HSE06 gives Lu on Hf's site next to Nb on Hf's site in monoclinic HfO2 (P21/c) (charge -1, spin 1/2, about C1 symmetry, nucleus: Lu with 7 O at 2.15 to 2.34 Å, part of the defect, 3.29 Å from the atom with the most spin) (remark: the isotropic part lacks core polarization) an isotropic ¹⁷⁵Lu hyperfine coupling a of 15.8 MHz and an anisotropic ¹⁷⁵Lu hyperfine constant b (A∥ = a + 2b) of 0.76 MHz.